GGA-PBE run on Nb₂AsP (space group Pc), -2.25% biaxial strain in the (001) plane finished: energy relative to the unstrained cell = 18.35 meV/atom, mean in-plane stress, positive in tension = -7.715 GPa